DFT results

transition-state theory on optB88-vdW//r²SCAN+rVV10 (no better than guessing on published processes) gives the initial uptake of TiCl4 with no inhibitor on clean (0001) surface of ruthenium in comparison with amorphous TiO₂ bearing 4.1 OH per square nanometer (precursor at 10 Pa) (remark: r2SCAN+rVV10 missed its lab check on sticking probabilities; first steps on ideal surfaces, not a film's selectivity; one patch of a glass that a learned potential made; this approach missed its lab check on selectivity; uptake on Ru(0001) may be too high; uptake on TiO2 may be too high) a lg of the substrate-to-substrate uptake rate ratio, Ru(0001) divided by TiO₂, T = 150 °C of 0.0, a lg of the substrate-to-substrate uptake rate ratio, Ru(0001) divided by TiO₂, T = 250 °C of 0.0 and a lg of the substrate-to-substrate uptake rate ratio, Ru(0001) divided by TiO₂, T = 350 °C of 0.0.